Calculated properties

According to HSE06, Hf₂ZrTiO₈ (space group P4̄m2, tetragonal) has a calculated direct gap Eg,dir of 3.732 eV. According to r²SCAN+SOC, Ga4P2AsSb (space group R3m) has a wavenumber of the lowest-lying optical phonon at the Brillouin zone centre (negative if imaginary) of 45.70 cm⁻¹. At the rigid-ion Morse (force field) level, MgZnGe2O6 (space group R3) (+1.5% biaxial strain in the (0001) plane) shows a ΔE vs. the undeformed cell of 6.425 meV per atom and a mean in-plane stress σ∥ (positive = tensile) of 6.851 GPa. At the LDA level, alpha-zirconium ((101̄0) in-plane biaxial strain of +1%) shows a near-Fermi-level density of states (DOS, window half-width ≈ 0.2 eV) of 1.095 states/eV per atom and a mean Fermi velocity ⟨vF⟩ of 3.181 10⁵ m/s. According to rVV10, RuAl₂ (space group P3̄m1, trigonal) has a near-Fermi-level density of states (DOS, window half-width ≈ 0.2 eV) of 0.628 states/eV per atom and a mean Fermi velocity ⟨vF⟩ of 4.940 10⁵ m/s. According to LDA, NbW3S7Se (space group Pm) (-2% biaxial strain in the (001) plane) has a ΔE vs. the undeformed cell of 13.42 meV per atom and a mean in-plane stress σ∥ (positive = tensile) of -6.438 GPa. At the HSE06 level, LaYH₆O₆ (space group P6̄, hexagonal) shows a calculated direct gap Eg,dir of 5.597 eV. At the PBEsol level, ScIn₃O₆ (space group R3, rhombohedral) (in the unit cell of In₃GaO₆) shows a mean NN distance of 2.066 angstrom and a mean distance d_avg of the 6 nearest atoms from the Sc site of 2.094 angstrom. At the MACE-MPA-0+D3(BJ) (machine-learned potential) level, Ca2ScNbO6 (space group P4/mmm) shows a wavenumber of the lowest-lying optical phonon at the Brillouin zone centre (negative if imaginary) of -161.3 cm⁻¹. At the HSE06 level, Ge3Si (space group P3m1) (-1.5% uniaxial strain along [0001], other dimensions held) shows a calculated direct gap Eg,dir of 0.531 eV. According to PET-MAD-S 1.6 (machine-learned potential), TiNbO₄ (space group Cmmm, orthorhombic) (+3.38% shear, axes [010] and [001]) has a ΔE vs. the undeformed cell of 4.185 meV per atom and a σ_shear of 3.638 GPa. At the PBEsol level, LaGaTe₂H₂ (space group Pmm2, orthorhombic) (remark: doubtful) shows a unit-cell parameter c of 7.812 angstrom. According to LDA, Co₃NiSi₈ (space group Cmmm, orthorhombic) ((001) in-plane biaxial strain of +0.5%) has a maximum distance from Co to its first-shell neighbors of 2.305 angstrom and an ε⊥ (normal to the (001) plane) of -0.428 %. At the GLLB-SC level, KNCO (space group R3m, rhombohedral) (remark: doubtful) shows a mh* (harmonic average over directions) of 3.356 m₀. According to PBE+D3(BJ), W₂Sn₂S₃Se₅ (space group P3m1, trigonal) (at 2 gigapascals) has a relative volume variation of -3.885 %. According to r2SCAN, Sr2GaSbO6 (space group P4/mmm) has an E_f of -2.43 eV/atom.